Simulation summary

We ran r2SCAN+rVV10 on the clean p(2×2)-reconstructed Ge(100) surface with asymmetric (buckled) dimers after uptake of 12.5 S atoms/nm² (1.28 nm² surface cell) (remark: a rebuilt layer, which a real surface needn't reach; from a provisional projection) and found that its mean ICOHP of the intact back bonds to Ge before the modification (surface Ge bonded to 1 S of the added atoms) is -4.75 eV and its mean ICOHP of the intact back bonds to Ge after the modification (surface Ge bonded to 1 S of the added atoms) is -5.02 eV.